Calculated properties

According to r²SCAN, VMnB4 (I-4m2) has a 3d-projected electron count per V site in the occupied bands of 3.9, an occupied V 3d band center relative to the Fermi level of -3.06 eV, a 3d-projected electron count per Mn site in the occupied bands of 5.6, an occupied Mn 3d band center relative to the Fermi level of -3.36 eV, a 2p-projected electron count per B site in the occupied bands of 2.6 and an occupied B 2p band center relative to the Fermi level of -6.06 eV. At the r²SCAN level, Fe13Zn3 (Amm2) shows a shortest Fe–Fe distance of 2.46 Å and a Fe–Zn nearest-neighbor distance of 2.50 Å.